DFT results

PbGe3Se2Te2 (space group C2/m) | GGA-PBE (remark: doubtful: it includes the strain energy of another functional's geometry) | E_form -0.19 eV/atom
MoRu3 (space group P6_3/mmc) | PET-OMat-S (machine-learned potential) | average volume per atom 14.2 Å³/atom
Ti2MoVSi4 (space group Pmm2), (010) plane strained biaxially by +3%, remaining dimensions unchanged | GGA-PBE | mean NN distance 2.607 Å | smallest first-neighbour distance of titanium 2.691 Å | d_max from Ti to its first coordination shell 3.026 Å
Hf3Ta5Si8 (space group Pm) | GGA-PBE | average volume per atom 16.1 Å³/atom
HfPd2Te4Se2 (space group P3m1) | PBE+D3(BJ) | calculated band gap 0.00 eV
Li4CuAsF3 (space group P6/mmm), at p = 3 GPa | GGA-PBEsol | average volume per atom 11.8 Å³/atom
ZrWC (space group P3m1), (11-20)-plane biaxial strain: -2.25% | r²SCAN | a 3.100 Å | lattice parameter c 4.955 Å | mass per unit volume 11.34 g/cc | mean NN distance 2.155 Å | smallest first-neighbour distance of tungsten 2.114 Å | d_max from W to its first coordination shell 2.152 Å
BiSbTe3, free-standing 2D crystal | optB86b-vdW | E_vac − E_CBM 4.49 eV
CeMg (space group Pm-3m), +2.4% uniaxial strain along [001], other dimensions held | GGA-PBEsol (remark: doubtful) | average DOS within approximately ±0.2 eV of the Fermi level 4.096 states/eV per atom
Ga2Al3P5 (space group I-4m2), at 3 GPa | SCAN | average volume per atom 19.7 Å³/atom
AlBN2 (space group P3m1), uniaxial strain ε = -2% along [11-20] | PBEsol+D3(BJ) | calculated minimum vertical band gap 5.039 eV
InScO3 (space group P6_3/mmc), (0001) plane strained biaxially by +1.5%, remaining dimensions unchanged | rev-vdW-DF2 | effective mass of electrons 0.29 m0